Ga₃AsTeSe₂ in Cm, monoclinic, hole carriers by HSE06 + SOC => Seebeck coefficient S at T = 300 K and doping concentration 1e+18 cm⁻³ 435 μV/K, Seebeck coefficient S at T = 300 K and doping concentration 1e+19 cm⁻³ 245 μV/K, Seebeck coefficient S at T = 300 K and doping concentration 1e+20 cm⁻³ 97 μV/K, Seebeck coefficient S at T = 300 K and doping concentration 1e+21 cm⁻³ 24 μV/K